rhombohedral As3Se4 [R-3m, #166], 2D sheet, 2-layer slab
functional: r2SCAN+D3(BJ)
mean distance to the nearest neighbour: 2.654 Å
height between the outermost atoms: 21.39 Å
mean spacing of the layers: 12.09 Å

RbScTe2 [P63/mmc], (11-20) surface, 8.5 Å film
functional: HSE06
mean distance to the nearest neighbour: 3.015 Å
distance between the film's outermost nuclei: 7.289 Å
shortest distance between two atoms: 2.777 Å

C14 Laves phase KNa2, (10-10) surface plane, d_slab = 12.7 Å
functional: r2SCAN
mean distance to the nearest neighbour: 3.908 Å
distance between the film's outermost nuclei: 10.75 Å
shortest distance between two atoms: 3.658 Å

ZrRuSb [F-43m], (110) surface, 11.1 Å film
functional: r2SCAN
mean distance to the nearest neighbour: 2.635 Å
distance between the film's outermost nuclei: 8.915 Å
shortest distance between two atoms: 2.547 Å

BaSrPdAg [F-43m], (110) surface, 8.1 Å film
functional: r2SCAN
mean distance to the nearest neighbour: 3.235 Å
distance between the film's outermost nuclei: 5.888 Å
shortest distance between two atoms: 3.030 Å

orthorhombic Sc3CP [Cmcm, #63], (110) surface plane, d_slab = 10.0 Å
functional: r2SCAN
mean distance to the nearest neighbour: 2.287 Å
distance between the film's outermost nuclei: 8.866 Å
shortest distance between two atoms: 2.097 Å

tetragonal Cs2IrFCl5 [I4mm, #107], (100) surface plane, d_slab = 14.2 Å
functional: r2SCAN
mean distance to the nearest neighbour: 2.490 Å
distance between the film's outermost nuclei: 13.88 Å
shortest distance between two atoms: 1.949 Å

tetragonal Mg2CdZn2Te5 [I-4m2, #119], (100) surface plane, d_slab = 4.4 Å
functional: HSE06
mean distance to the nearest neighbour: 2.650 Å
distance between the film's outermost nuclei: 3.471 Å
shortest distance between two atoms: 2.572 Å

monoclinic B4PAs2Sb [Cm, #8], (010) surface plane, d_slab = 3.4 Å
functional: r2SCAN
mean distance to the nearest neighbour: 1.943 Å
distance between the film's outermost nuclei: 2.807 Å
shortest distance between two atoms: 1.840 Å

Pd2Ni3 [R-3m], (10-11) surface, 4.5 Å film
functional: r2SCAN
mean distance to the nearest neighbour: 2.417 Å
distance between the film's outermost nuclei: 3.421 Å
shortest distance between two atoms: 2.367 Å

tetragonal Rb2ZrCl6 [I4/m, #87]
functional: PBEsol
remark: doubtful
mean distance to the nearest neighbour: 2.682 Å
lattice constant c: 10.18 Å

MgZnGa [P-6m2], (11-20) surface, 8.7 Å film
functional: r2SCAN
mean distance to the nearest neighbour: 2.668 Å
distance between the film's outermost nuclei: 6.888 Å
shortest distance between two atoms: 2.527 Å

trigonal CoAuCuSn3 [P-3m1, #164], (10-10) surface plane, d_slab = 7.0 Å
functional: r2SCAN
mean distance to the nearest neighbour: 2.557 Å
distance between the film's outermost nuclei: 5.668 Å
shortest distance between two atoms: 2.491 Å

tetragonal Co4PtAl5 [P4/mmm, #123], (110) surface plane, d_slab = 5.9 Å
functional: PBEsol
mean distance to the nearest neighbour: 2.451 Å
distance between the film's outermost nuclei: 4.306 Å
shortest distance between two atoms: 2.397 Å

trigonal TaNb2VC2 [P3m1, #156], (11-20) surface plane, d_slab = 4.6 Å
functional: r2SCAN
mean distance to the nearest neighbour: 2.055 Å
distance between the film's outermost nuclei: 3.040 Å
shortest distance between two atoms: 1.960 Å

monoclinic CrCo5 [C2/m, #12], (100) surface plane, d_slab = 7.3 Å
functional: PBEsol
remark: doubtful
mean distance to the nearest neighbour: 2.357 Å
distance between the film's outermost nuclei: 5.911 Å
shortest distance between two atoms: 2.348 Å

tetragonal Sc5ZrIn4 [P4/mmm, #123], (110) surface plane, d_slab = 7.0 Å
functional: r2SCAN
mean distance to the nearest neighbour: 3.060 Å
distance between the film's outermost nuclei: 4.982 Å
shortest distance between two atoms: 2.977 Å

rhombohedral CoCuAl3 [R3m, #160], (11-20) surface plane, d_slab = 5.5 Å
functional: PBEsol
mean distance to the nearest neighbour: 2.457 Å
distance between the film's outermost nuclei: 4.391 Å
shortest distance between two atoms: 2.296 Å

orthorhombic NbSiC2 [Pmn2_1, #31], (100) surface plane, d_slab = 4.8 Å
functional: r2SCAN
mean distance to the nearest neighbour: 1.891 Å
distance between the film's outermost nuclei: 3.299 Å
shortest distance between two atoms: 1.826 Å

Ti4InGeN2 [P-6m2], (11-20) surface, 4.5 Å film
functional: r2SCAN
mean distance to the nearest neighbour: 2.176 Å
distance between the film's outermost nuclei: 3.288 Å
shortest distance between two atoms: 1.919 Å

MgScIr2Ga2, (11-20) film, about 9 Å thick, with In for the outermost Ga
functional: PBEsol
mean distance to the nearest neighbour: 2.599 Å
height between the outermost atoms: 7.637 Å
distance from a replaced site to the nearest atom of the rest of the film: 2.738 Å

BaSn2O3 [C2/c], (110) surface, 5.0 Å film
functional: HSE06
mean distance to the nearest neighbour: 2.149 Å
distance between the film's outermost nuclei: 3.140 Å
shortest distance between two atoms: 2.032 Å

orthorhombic Ti3W [Cmcm, #63], (001) surface plane, d_slab = 8.8 Å
functional: r2SCAN
mean distance to the nearest neighbour: 2.607 Å
distance between the film's outermost nuclei: 6.641 Å
shortest distance between two atoms: 2.586 Å

TaPd2Zn, (110) slab, ca. 8 Å thick, outermost palladium exchanged for rhodium
functional: PBEsol
mean distance to the nearest neighbour: 2.645 Å
height between the outermost atoms: 6.123 Å
distance from a replaced site to the nearest atom of the rest of the film: 2.643 Å

Sc2HfGa, (110) slab, thickness ≈ 9 Å, indices referred to the ordered cell, Pb substituted for the outermost Ga
functional: PBEsol
mean distance to the nearest neighbour: 2.919 Å
height between the outermost atoms: 7.963 Å
distance from a replaced site to the nearest atom of the rest of the film: 2.949 Å

tetragonal RhCo3 [P4/mmm, #123], (110) surface plane, d_slab = 7.2 Å
functional: PBEsol
mean distance to the nearest neighbour: 2.390 Å
distance between the film's outermost nuclei: 5.596 Å
shortest distance between two atoms: 2.335 Å

tetragonal Ru2Al3 [I4/mmm, #139], (101) surface plane, d_slab = 12.0 Å
functional: r2SCAN
mean distance to the nearest neighbour: 2.509 Å
distance between the film's outermost nuclei: 11.09 Å
shortest distance between two atoms: 2.443 Å

monoclinic Ni2AuAgSn4 [C2/m, #12], (010) surface plane, d_slab = 10.2 Å
functional: r2SCAN
mean distance to the nearest neighbour: 2.592 Å
distance between the film's outermost nuclei: 8.273 Å
shortest distance between two atoms: 2.521 Å

tetragonal TiPtPdAu [I-4m2, #119], (100) surface plane, d_slab = 7.9 Å
functional: r2SCAN
mean distance to the nearest neighbour: 2.671 Å
distance between the film's outermost nuclei: 6.241 Å
shortest distance between two atoms: 2.570 Å

BaRhTeO6, (11-20) slab, thickness ≈ 8 Å, indices referred to the ordered cell, Se substituted for the outermost O
functional: PBEsol
mean distance to the nearest neighbour: 2.067 Å
height between the outermost atoms: 8.705 Å
distance from a replaced site to the nearest atom of the rest of the film: 2.299 Å

tetragonal Au3AgIn5 [I-4m2, #119], (100) surface plane, d_slab = 6.9 Å
functional: r2SCAN
mean distance to the nearest neighbour: 2.788 Å
distance between the film's outermost nuclei: 5.478 Å
shortest distance between two atoms: 2.725 Å

Co3Pt2Ni4, (100) slab, thickness ≈ 11 Å, indices referred to the ordered cell, Fe substituted for the outermost Ni
functional: PBEsol
mean distance to the nearest neighbour: 2.445 Å
height between the outermost atoms: 10.10 Å
distance from a replaced site to the nearest atom of the rest of the film: 2.456 Å